First-principles data

A Si atom (in SiH2; bonded to 2 H, and to 3 Ta of the surface) of the adsorbed product of the step SiH2Cl* → SiH2* + Cl* (earlier: SiH2Cl2 dissociates at its bond to Cl) on clean Ta(110) surface (0.81 nm⁻² coverage) was studied in PBEsol ΔSCF on r2SCAN+rVV10 geometries (remark: not checked against measurements; the product may have lower forms), where its vacuum-referenced Si 2p3/2 binding-energy shift (work function of the adsorbate-free surface added) vs. gas-phase SiH2Cl2 (Si bonded to 2 H and 2 Cl) equals -4.83 eV.
A Si atom (bonded to 2 C and 2 Cl) of gaseous dichlorodimethylsilane (SiMe2Cl2) (one molecule in free space) was studied in all-electron r2SCAN ΔSCF on r2SCAN+rVV10 geometries, where its Si 2p3/2 binding energy shift relative to Si bonded to 4 H in gas-phase SiH4 equals 0.82 eV.
A Si atom (bonded to 3 C and Cl) of intact adsorbed SiMe3Cl on bare GaN (10-10) substrate (1.01 nm⁻² coverage) was studied in HSE06 ΔSCF on r2SCAN+rVV10 geometries (remark: not checked against measurements; at best metastable, as a reacted form is lower), where its ΔEB(Si 2p3/2) relative to Si bound to one Cl and 3 C in gaseous (CH3)3SiCl equals -0.10 eV.
A Si atom (in I3Si; bonded to 3 I, and to O of the surface) of reacted SiI4 (split into I3Si (on Hf and O) and I (on Hf)) on hydroxylated m-HfO2(-111) with terminal and bridging OH coverages of 2.3 and 2.3 nm⁻² (0.76 nm⁻² coverage) was studied in HSE06 ΔSCF on r2SCAN+rVV10 geometries (remark: not checked against measurements; other products may be lower), where its Si 2p3/2 binding energy shift relative to Si bonded to 4 I in gas-phase SiI4 equals -0.97 eV.
A Si atom (in C3H9Si; bonded to 3 C, and to O of the surface) of reacted SiMe3Cl (split into C3H9Si (on O) and Cl (on Zr)) on hydroxyl-covered monoclinic ZrO2(001) with a bridging OH density of 7.5 × 10¹⁴ cm⁻² (0.93 nm⁻² coverage) was studied in HSE06 ΔSCF on r2SCAN+rVV10 geometries (remark: not checked against measurements; other products may be lower), where its ΔEB(Si 2p3/2) relative to Si bound to one Cl and 3 C in gaseous (CH3)3SiCl equals -1.14 eV.